r²SCAN+D3(BJ) predicts that AgAuAl2O4 (space group No. 187) ([0001] axis strained uniaxially by +2%) has an energy relative to the unstrained cell of 6.137 meV/atom and a uniaxial stress, positive in tension of 9.293 GPa. vdW-DF-C09 gives zincblende MgSe ((001)-plane biaxial strain: -0.8%) an energy relative to the unstrained cell of 0.477 meV/atom and a mean in-plane stress, positive in tension of -0.364 GPa. r²SCAN+rVV10 predicts that MgCd2ZnSO3 (space group No. 6) ([010] axis strained uniaxially by -0.8%) has an energy relative to the unstrained cell of 0.258 meV/atom and a uniaxial stress, positive in tension of -0.666 GPa. r²SCAN+D3(BJ) gives laitakarite (Bi4Se3) ([1-100] axis strained uniaxially by -1.5%) an energy relative to the unstrained cell of 1.136 meV/atom and a uniaxial stress, positive in tension of -0.729 GPa. MACE-MPA-0 (machine-learned potential) gives ScInBiO2 (space group I4mm) (-2.4% biaxial strain in the (001) plane) an energy relative to the unstrained cell of 9.579 meV/atom and a mean in-plane stress, positive in tension of -3.544 GPa. MACE-MPA-0 (machine-learned potential) predicts that ordered Si0.5Sn0.5 (space group No. 44) (-4.5% strain along the [001] axis, no transverse cell relaxation) has an energy relative to the unstrained cell of 13.22 meV/atom and a uniaxial stress, positive in tension of -3.271 GPa. PET-OMat-S (machine-learned potential) predicts that SrFeCoSi2 (space group I-4m2) (+0.75% biaxial strain in the (001) plane) has an energy relative to the unstrained cell of 1.238 meV/atom and a mean in-plane stress, positive in tension of 1.560 GPa. r²SCAN gives Cd2Zn4SeS5 (space group No. 1) (+3% strain along the [001] axis, no transverse cell relaxation) an energy relative to the unstrained cell of 6.853 meV/atom and a uniaxial stress, positive in tension of 3.288 GPa. DFT-LDA gives Sn3GeS2Se6 (space group No. 156) ((0001)-plane biaxial strain: -1.6%) an energy relative to the unstrained cell of 5.141 meV/atom and a mean in-plane stress, positive in tension of -2.271 GPa. PET-MAD-S 1.6 (machine-learned potential) predicts that LaAgSi (space group I41md) (-2.4% biaxial strain in the (001) plane) has an energy relative to the unstrained cell of 11.78 meV/atom and a mean in-plane stress, positive in tension of -3.507 GPa. rVV10 predicts that GaCl (space group No. 63) (+1.6% strain along the [001] axis, no transverse cell relaxation) has an energy relative to the unstrained cell of 1.269 meV/atom and a uniaxial stress, positive in tension of 0.929 GPa. r²SCAN predicts that half-Heusler TiPtGe (space group F-43m) (+1.6% biaxial strain in the (001) plane) has an energy relative to the unstrained cell of 5.300 meV/atom and a mean in-plane stress, positive in tension of 3.110 GPa. DFT-LDA gives Mg3BN3 (space group No. 123) ((001)-plane biaxial strain: +2%) an energy relative to the unstrained cell of 6.676 meV/atom and a mean in-plane stress, positive in tension of 5.486 GPa. rev-vdW-DF2 gives Cs2ZrBr5I (space group No. 107) ((100)-plane biaxial strain: -0.8%) an energy relative to the unstrained cell of 0.418 meV/atom and a mean in-plane stress, positive in tension of -0.228 GPa. r²SCAN predicts that Sc3As2S (space group No. 71) ((100)-plane biaxial strain: -2%) has an energy relative to the unstrained cell of 10.29 meV/atom and a mean in-plane stress, positive in tension of -4.344 GPa. PET-OMat-S (machine-learned potential) gives Pd4PtAg4 (space group I4/mmm) (+2% uniaxial strain along [001]) an energy relative to the unstrained cell of 1.380 meV/atom and a uniaxial stress, positive in tension of 1.406 GPa. GGA-PBEsol gives TaAs (space group No. 109) (+1.5% strain along the [001] axis, no transverse cell relaxation) an energy relative to the unstrained cell of 2.925 meV/atom and a uniaxial stress, positive in tension of 3.516 GPa. MACE-MPA-0 (machine-learned potential) predicts that Heusler MnFe2Si (+1.2% [110]/[001] shear strain) has an energy relative to the unstrained cell of 0.734 meV/atom and a shear stress of 1.806 GPa. SevenNet-0 (machine-learned potential) gives In3AlSe6 (space group R3) (+1.5% biaxial strain in the (0001) plane) an energy relative to the unstrained cell of 3.368 meV/atom and a mean in-plane stress, positive in tension of 1.429 GPa. SCAN+rVV10 predicts that SnSiGe2 (space group Pmm2) (-2.4% uniaxial strain along [100]) has an energy relative to the unstrained cell of 5.362 meV/atom and a uniaxial stress, positive in tension of -2.921 GPa. r²SCAN+rVV10 predicts that TeO2 (space group No. 43) ((001)-plane biaxial strain: +2%) has an energy relative to the unstrained cell of 4.252 meV/atom and a mean in-plane stress, positive in tension of 2.376 GPa. GGA-PBEsol predicts that pyrite-type PbO2 (space group No. 205) (+1.5% [110]/[001] shear strain) has an energy relative to the unstrained cell of 0.613 meV/atom and a shear stress of 1.016 GPa. rev-vdW-DF2 predicts that ZrTiTe4 (space group P2/m) (+3.6% shear strain between [010] and [100]) has an energy relative to the unstrained cell of 2.333 meV/atom and a shear stress of 0.732 GPa. Tersoff (force field) predicts that GeSi2 (space group No. 141) (biaxially strained by +2.4% in the (001) plane, cell otherwise fixed) has an energy relative to the unstrained cell of 14.68 meV/atom and a mean in-plane stress, positive in tension of 4.470 GPa.